{"formula": "Ba4Mg3Cd", "sg": "Im-3m", "xc": "BEEF-vdW", "cell volume per atom [A^3/atom]": 40.8}
{"formula": "K2LiBP2", "sg": "C2/m", "xc": "SOGGA", "formation enthalpy [eV per atom]": -0.34}